* Mg₂ScNbO₆ (R3), temperature: 300: r2SCAN max. principal κL (300 K, BTE, r2SCAN) 9.03 W/m·K, κL (avg., isotopically pure, 300 K, r2SCAN-BTE) 8.89 W/m·K, τ_4ph⁻¹/τ_tot⁻¹ for heat-carrying modes (r2SCAN-BTE, T = 300 K) 3.0 %, phonon mean free path at which the normalized cumulative κL reaches 0.5 (BTE with r2SCAN, T = 300 K) 49.7 nm, lattice thermal conductivity κa at 300 K from r2SCAN BTE calculations 8.78 W/m·K, lattice thermal cond. κ_latt ∥ b (T = 300 K, r2SCAN, Boltzmann eq.) 8.78 W/m·K
* Ba₂AlTaO₆ (Fm3̄m), temperature: 300, grain: 20: r2SCAN max. principal κL (300 K, BTE, r2SCAN) 8.94 W/m·K, κL (avg., isotopically pure, 300 K, r2SCAN-BTE) 8.98 W/m·K, τ_4ph⁻¹/τ_tot⁻¹ for heat-carrying modes (r2SCAN-BTE, T = 300 K) 4.0 %, phonon mean free path at which the normalized cumulative κL reaches 0.5 (BTE with r2SCAN, T = 300 K) 55.1 nm, lattice thermal conductivity κa at 300 K from r2SCAN BTE calculations 8.94 W/m·K, lattice thermal cond. κ_latt ∥ b (T = 300 K, r2SCAN, Boltzmann eq.) 8.94 W/m·K
* CsSr2I5 (Cmcm), temperature: 300: r2SCAN max. principal κL (300 K, BTE, r2SCAN) 0.53 W/m·K, κL (avg., isotopically pure, 300 K, r2SCAN-BTE) 0.34 W/m·K, τ_4ph⁻¹/τ_tot⁻¹ for heat-carrying modes (r2SCAN-BTE, T = 300 K) 21.1 %, phonon mean free path at which the normalized cumulative κL reaches 0.5 (BTE with r2SCAN, T = 300 K) 5.1 nm, lattice thermal conductivity κa at 300 K from r2SCAN BTE calculations 0.53 W/m·K, lattice thermal cond. κ_latt ∥ b (T = 300 K, r2SCAN, Boltzmann eq.) 0.18 W/m·K
* Zn₂Si₂SbAs₃ (C2): r2SCAN max. principal κL (300 K, BTE, r2SCAN) 17.41 W/m·K